First-principles data

compound	symmetry	case	functional	remark	calculated electronic band gap [eV]
HgMnCl<sub>2</sub>	C2/m, #12	-	HSE06	doubtful: it relaxed to a cell whose proportions differ from the given one's by over 8%	2.63
GeSi<sub>10</sub>C	P3m1, #156	(11-20)-plane biaxial strain: +1.5%	optB86b-vdW	-	0.00